DFT results

Br6 Ge1 Mn2 in C2/m, #12 by r²SCAN+rVV10 -> net moment 1.11 μB per atom
Ag1 Cu4 Ni5 Sb2 in Cm, #8 by DFT (r2SCAN) -> volume 13.0 Å³ per atom
Pb3 S1 Sn2 Te4 in C2/m, #12 by DFT (r2SCAN) -> density 7.244 g/cm³, mean distance to the nearest neighbour 3.112 Å, lattice constant a 14.92 Å, lattice constant b 4.496 Å, lattice constant c 10.99 Å, β of the conventional cell 119.4 °
VReSe4 in Cm by r²SCAN-L -> calculated band gap 0.00 eV